First-principles data

Crystal & Space group & System & Functional & Remark & Ionization energy [eV] \\
\hline
Nb1 O7 Sc1 Y2(010) surface & Cm, monoclinic & 4.8 Å film & DFT (PBE) & - & 5.0 \\
ordered Sb$_{2}$S$_{0.5}$SeTe$_{1.5}$ & - & neutral Te antisite on the Se site (Te$_{Se}$) (6-fold site) in a sheet, 20-atom cell & PBE+D3(BJ) & doubtful & 4.9 \\
YSc2In2N5 & Imm2 & (010) surface, 6.9 Å film & PW91 & - & 3.9 \\
barium cuprate(001) surface & Cmcm, orthorhombic & 8.0 Å film & DFT (r2SCAN) & - & 3.7 \\